Simulation summary

With DFT (PBEsol), we obtain for orthorhombic intermetallic Fe₂Ni(100) [Pnma, #62] (10.0 Å thick film) a work function φ of 4.25 eV.
Calculations on the (100) surface of TiV3 [P4/nmm] (8.9 Å film) with MS-B86bl yield a work function φ of 3.41 eV.
Calculations on a 2D sheet of rhombohedral Zr₂TaSe₆ (zirconium tantalum selenide) [R3̄, #148] (1 monolayer) with DFT (LDA) yield a work function φ of 5.29 eV.
Calculations on hexagonal intermetallic WCo(101̄0) [P6₃/mmc, #194] (8.3 Å thick film) with DFT (PBEsol) yield a work function φ of 4.86 eV.
Calculations on a (100) film of SrAu2Al2 (about 9 Å thick (on the ordered crystal's own axes), with Ge for the outermost Al) with HISS+SOC yield a work function φ of 4.05 eV.
With DFT (PBEsol), we obtain for the (100) surface of CsGaP [Immm] (5.8 Å film) (remark: doubtful: the run may have ended in a false, metastable or unconverged electronic or spin state) a work function φ of 3.14 eV.
Calculations on the (110) surface plane of orthorhombic CoNiSi (cobalt nickel silicide) [Pnma, #62] (5.9 Å thick film) with hybrid DFT (HSE06) yield a work function φ of 4.57 eV.
With hybrid DFT (HSE06), we obtain for tetragonal intermetallic Pd₅Cu₄(110) [I4/mmm, #139] (5.7 Å thick film) a work function φ of 5.09 eV.
With DFT (LDA), we obtain for tetragonal intermetallic Ti₄Pd₄Au₃(001) [I4/mmm, #139] (15.7 Å thick film) a work function φ of 4.94 eV.
Calculations on hexagonal intermetallic Zr₂Co₃Al(101̄0) [P6₃/mmc, #194] (4.4 Å thick film) with r2SCAN+rVV10 yield a work function φ of 3.62 eV.
With HISS+SOC, we obtain for cubic intermetallic TaNbVW(110) [F4̄3m, #216] (11.2 Å thick film) a work function φ of 4.92 eV.
With TASK, we obtain for hexagonal intermetallic Pt₃Pd(101̄0) [P6₃/mmc, #194] (9.4 Å thick film) a work function φ of 5.14 eV.
With DFT (r2SCAN), we obtain for a neutral tungsten vacancy defect in a sheet of NbWS₂Te₂ (36-atom supercell) (remark: doubtful) a work function φ of 5.11 eV.
With vdW-DF-cx, we obtain for hexagonal intermetallic LaIr(101̄0) [P6₃/mmc, #194] (11.5 Å thick film) a work function φ of 1.80 eV.
With DFT (PBEsol), we obtain for a 2D sheet of NbMo₂Se₄Te₂ a work function φ of 5.06 eV.
Calculations on tetragonal intermetallic Ir₅Rh₄(001) [I4/mmm, #139] (5.7 Å thick film) with DFT (r2SCAN) yield a work function φ of 5.17 eV.
Calculations on orthorhombic Ti₂CrCN₂(010) [Immm, #71] (8.3 Å thick film) with r2SCAN+rVV10 yield a work function φ of 3.64 eV.
With hybrid DFT (HSE06), we obtain for the (101̄0) surface plane of hexagonal Sc₃AgAl₃Ge₂ (scandium silver aluminum germanide) [P6̄2m, #189] (5.8 Å thick film) a work function φ of 3.39 eV.
With HISS, we obtain for hexagonal intermetallic ThCd₂(112̄0) [P6/mmm, #191] (7.5 Å thick film) a work function φ of 4.14 eV.
With DFT (PBEsol), we obtain for orthorhombic intermetallic VCr₃(001) [Cmcm, #63] (6.0 Å thick film) a work function φ of 4.94 eV.
Calculations on the (111) surface plane of cubic Ti₃Sb (titanium antimonide) [Pm3̄m, #221] (9.5 Å thick film) with rMS-RPBEl yield a work function φ of 3.96 eV.
Calculations on hexagonal Nb₄SnC₂S(112̄0) [P6̄m2, #187] (6.5 Å thick film) with hybrid DFT (HSE06) yield a work function φ of 3.89 eV.
With r2SCAN+rVV10, we obtain for the (010) surface plane of monoclinic ScIrO₄ (scandium iridium oxide) [P2₁/c, #14] (7.6 Å thick film) a work function φ of 6.19 eV.
With DFT (PBEsol), we obtain for Heusler ScNi₂Ga(110) (10.5 Å thick film) a work function φ of 3.91 eV.